Calculated properties

HSE06 (relaxed in HSE06) run on F on O's site in amorphous In-Zn oxide (In:Zn = 2:1), at an O site originally bonded to Zn at 1.89 Å, Zn at 1.98 Å, In at 2.15 Å, In at 2.18 Å (remark: a learned potential made the glass; not checked against measurements; one site in one model; includes a lasting rearrangement of the glass) finished: reaction energy of filling the O vacancy (negative if favourable) (from ½F2, charge +2 when empty and +1 when filled, Fermi level at the conduction band minimum) = -3.66 eV
HISS run on Cl_O in a-InGaZnO₄, fourfold O site in the pristine host, with Zn at 1.91 Å and In at 2.16, 2.16 and 2.29 Å (remark: a learned potential made the glass; not checked against measurements; one site in one model) finished: reaction energy of filling the O vacancy (negative if favourable) (from ½Cl2, charge 0 when empty and +1 when filled, Fermi level at the conduction band minimum) = -1.39 eV, reaction energy of filling the O vacancy (negative if favourable) (from ½Cl2, charge +2 when empty and +1 when filled, Fermi level at the conduction band minimum) = -2.95 eV
DD-PBE0 run on O-site Cl in amorphous In-Zn mixed oxide ([In]:[Zn] = 1:3), on the O site with neighbors In (2.08 Å), In (2.11 Å), Zn (2.15 Å) and In (2.35 Å) in the pristine host (remark: a learned potential made the glass; not checked against measurements; one site in one model; includes a lasting rearrangement of the glass) finished: reaction energy of filling the O vacancy (negative if favourable) (from ½Cl2, charge 0 when empty and +1 when filled, Fermi level at the conduction band minimum) = -0.99 eV, reaction energy of filling the O vacancy (negative if favourable) (from ½Cl2, charge +2 when empty and +1 when filled, Fermi level at the conduction band minimum) = -1.09 eV